Simulation summary

compound & case & method & remark & direct MPE electron capture cross section at 300 K (initial charge -1) [cm²] \\
\hline
m-HfO$_2$ & aluminum–hydrogen defect pair ($\mathrm{Al_{Hf}}$–$\mathrm{H_{i}}$), net magnetization 1 μB (q = -1), 0 μB (q = -2), metastable geometry for q = -1 & HISS + one-dimensional multiphonon theory with HSE06 coupling & one charge is never the lowest (negative U); it has rearranged away from the named sites; one vibration describes it poorly; depends on where the coupling is taken; such values missed their lab check badly, and real capture can be far faster & 1.9e-21 \\